* triclinic Ga2Ge4O10(O2) (space group P-1, no. 2): r2SCAN+rVV10 theoretical band gap 2.64 eV
* Y2SbTe (space group R-3m): DFT (r2SCAN) least plasma energy over polarisations 4.20 eV, ratio of the second-greatest to the greatest of the three principal plasma energies 1, share of sunlight that a flat surface absorbs 59 %, transmittance of daylight through a film 10 nm thick 53 %, plasmonic quality −ε1/ε2 at 800 nm 0.00, reflectance at 800 nm 14 %
* vanadium dioxide(B), (100) facet: DFT (r2SCAN) work function 5.22 eV; vs experimental value: VO2 (P21/c): work function 4.81 eV
* monoclinic CaSnGeO5 (space group C2/c, no. 15): DD-r2SCANH with spin-orbit coupling theoretical band gap 6.05 eV
* tetragonal PdS (palladium sulfide) (space group P42/mmc, no. 131), (101) facet: DFT (r2SCAN) ionization energy 5.70 eV
* CuAu-type copper gallium sulfide: hybrid DFT (HSE06) theoretical band gap 1.74 eV; vs experimental value: CuGaS2 (chalcopyrite, I-42d): band gap 2.43 eV (300 K)
* (210)-oriented orthorhombic Mg3ZnO4 surface (space group Pmn21, no. 31): DFT (r2SCAN) surface energy 1.39 J/m²
* VFe6Ge (space group R3m): DFT (r2SCAN) formation energy -0.09 eV per atom